When MgZnIn2As2Se2 (Pm, No. 6) is calculated with LDA (remark: doubtful: it includes the strain energy of another functional's geometry), the ZnInAsSe–MgInAsSe mixing energy (R3m endmembers as reference) is 1.170 meV atom⁻¹.